Calculated properties

## single-silanol-terminated (101) surface of α-cristobalite SiO2 with a hydroxyl density of 4.9 nm⁻², etch step (*NH)2(*O)SiF + HCl(g) → (*NH)2SiClF + *OH (HCl breaking the Si-O back bond; NH in place of two of the site's O neighbours), in-plane cell area of 1.63 nm²
HSE06-D3(BJ)//r²SCAN+rVV10 results
remark: r2SCAN+rVV10 missed its lab check on barriers
activation energy from the adsorbed state: 1.99 eV
barrier height relative to the separated reactants: 1.50 eV
reverse activation energy: 1.08 eV

## a-InGaZnO4 at a low density of 5.53 g/cm³, In atom (neighbours O at 2.09, 2.11, 2.17, 2.18, 2.21 and 2.47 Å; nearest metal Zn at 2.77 Å), pristine structure from quench run 2
HSE06 ΔSCF on r²SCAN geometries results
remark: not checked against measurements; a learned potential made the glass
In 3d binding energy relative to the average for indium in the defect-free film: 0.17 eV

## (0001) GaN capped with Al2O3, Al atom (bonded to 5 O at 1.78 to 2.00 Å; 3.6 Å into the amorphous Al2O3 from the interface at the N face (000-1) of GaN) in a stack
HSE06 results
remark: one small model of the interface; the glass has partly ordered
ground-state intrinsic atomic orbital charge q_IAO of Al: 1.31 e

## Zr [P63/mmc], Co solute
optB86b-vdW on r²SCAN geometries results
remark: the same calculation in r2SCAN missed its lab check; this route is in doubt
activation energy for interstitial diffusion at equilibrium, referenced to the most stable site: 0.36 eV

## anatase TiO2 with 1 B for Ti and 1 Ta for Ti in 8 formula units, lowest arrangement found, stress-free, space group P1
r²SCAN+rVV10 results
remark: not checked against measurements
mean Ti–X distance (X = bonded atom): 1.940 angstrom
Ti effective coordination number: 5.7
mean B–X distance (X = bonded atom): 1.380 angstrom
B effective coordination number: 3
mean Ta–X distance (X = bonded atom): 1.954 angstrom
Ta effective coordination number: 5.6

## single Li atom on unsupported pristine monolayer hexagonal BN at 4% equibiaxial tensile strain, adsorption site, 72-atom periodic sheet
r²SCAN+rVV10 results
HOMO energy referenced to vacuum at the atom-bearing face: -2.90 eV
E_LUMO vs. vacuum level on the side with the atom: -1.81 eV

## alpha-GaN, N_i, charge -1, Cs symmetry, local vibrational mode: the 3rd highest of 5
PBEsol at r²SCAN's lattice results
harmonic wavenumber: 834 cm^-1

## amorphous silicon oxycarbide with 9% C and no H (modelled as Si42C10O64), one Kr atom, at one cell's bottleneck, in a ring of 6 Si, 1 C and 5 O atoms, centred 1.8 Å from the nearest atom of the undisturbed glass, closest contact Kr to O 2.51 Å, at the transition state
r²SCAN+rVV10 results
remark: the glass is a bond-switching model
harmonic vibrational frequency of the guest's highest mode with the glass atoms frozen: 230 cm^-1
rigid-host harmonic frequency ω of guest mode 2 (in descending order of frequency): 200 cm^-1